Ba$_{2}$ZnCd (P4/mmm) | PET-OMat-S (machine-learned potential) | C44: 15.87 GPa | polycrystalline Poisson's ratio ν (Hill average): 0.224 | isotropic aggregate V$_{P}$: 2.808 km s⁻¹ | transverse sound velocity v$_{t}$ of the polycrystalline aggregate: 1.676 km s⁻¹ | Debye temperature Θ$_{D}$ from the average sound velocity: 165.5 K
SrAuIn$_{2}$Ge (I4mm), [110] axis strained uniaxially by -0.5% | DFT-PBEsol | average volume per atom: 24 Å3/atom
HgSn$_{4}$S$_{5}$ (R$\bar{3}$m) | DFT-r2SCAN (remark: doubtful: differences from other cells or methods may come from unequal k-meshes, smearings or other settings) | lowest q = 0 optical phonon frequency ν$_{opt}$ (minus sign if imaginary): -38.08 cm^-1
AuAg (R$\bar{3}$m) | DFT-PBEsol | enthalpy of formation: 0.0 eV per atom [measured: Ag0.5Au0.5 (alloy, Fm-3m): formation enthalpy -0.95 kcal/mol (solid solution)]
Ti$_{2}$CS (R3m) | DFT-r2SCAN (remark: doubtful) | electrical resistivity at 300 K: 26 μΩ cm [measured: Ti2CS (211 MAX phase, P63/mmc): resistivity 52 μΩ cm (300 K)]
AgAlTe$_{2}$ (R$\bar{3}$m) | r2SCAN+D3(BJ)-ATM | enthalpy of formation: -0.2 eV per atom
InGa$_{3}$P$_{2}$As$_{2}$ (P3m1), at p = 4 GPa | r2SCAN+D4 | calculated E$_{g}$ (direct): 1.187 eV
NbVW (P4/nmm) | MACE-MPA-0 (machine-learned potential) | arithmetic mean of the Voigt and Reuss shear moduli: 46.57 GPa | Hill Young's modulus E$_{H}$: 131.1 GPa | C11: 373.5 GPa | C12: 164.3 GPa | C13: 157.4 GPa | C33: 411.8 GPa
FeCoB$_{2}$ (Imm2) | DFT-r2SCAN | average volume per atom: 8 Å3/atom
CsZnAs (P6$_{3}$/mmc) | DFT-HSE06 | average volume per atom: 31 Å3/atom
Sc$_{2}$Ti$_{3}$N$_{4}$ (P$\bar{3}$m1) | HSEsol+SOC (remark: doubtful) | DOS near E$_{F}$ (about ±0.2 eV): 0.268 states/eV per atom
NaScSeTe (R3m) | DFT-r2SCAN | calculated bandgap: 1.1 eV